Within PBEsol, NbCo in P-6m2 is found to have a magnetic moment of 0.3 Bohr magnetons per atom.
Within HSE06, In2V2O3S3 in C2 (+1.6% biaxial strain in the (001) plane) is found to have a magnetic moment of 0.4 Bohr magnetons per atom.
AuVO2 in R-3m (spins ferromagnetic) was studied in PBE+D3(BJ), where its magnetic moment equals 0.3 Bohr magnetons per atom.
FeCoB in Fmmm was studied in PBE, where its magnetic moment equals 1.0 Bohr magnetons per atom.
Within PBEsol, Fe2CoPd in Cmmm (-1% biaxial strain in the (010) plane) is found to have a magnetic moment of 1.8 Bohr magnetons per atom.
Co3Ni3Cd2N2 in P4mm was studied in HSE06, where its magnetic moment equals 0.5 Bohr magnetons per atom.
Within revPBE, Bi3Fe3S8 in R-3m is found to have a magnetic moment of 0.9 Bohr magnetons per atom.
Within PBEsol, La2PtVO6 in P4/mmm is found to have a magnetic moment of 0.2 Bohr magnetons per atom.
CuZnO2 in P-4m2 was studied in PBE, where its magnetic moment equals 0.2 Bohr magnetons per atom.
Within PBEsol, Ca2CuFeO4 in P4/mmm (+3.6% biaxial strain in the (001) plane, other dimensions held) is found to have a magnetic moment of 0.4 Bohr magnetons per atom.
Within PBE, FeCo7 in P4/mmm is found to have a magnetic moment of 1.7 Bohr magnetons per atom.
Within AM05, grattarolaite (Fe3PO7) in R3m (remark: not the ground state) is found to have a magnetic moment of 1.4 Bohr magnetons per atom.